Computed values

tetragonal STO (I4/mcm), Al on the Ti site complexed with an O vacancy, charge +2, spin 1/2, on the O site with 4 Sr and 2 Ti at a mean 2.49 Å, about C1 symmetry, nucleus: Sr with 12 O at 2.65 to 2.91 Å, 2.79 Å from the atom with the most spin by PBEsol on HSE06 geometries (remark: some of the distortion may be the host's own; the isotropic part lacks core polarization) => isotropic ⁸⁷Sr hyperfine coupling a 2.53 MHz, axial ⁸⁷Sr hyperfine coupling b (A∥ = a + 2b) 0.11 MHz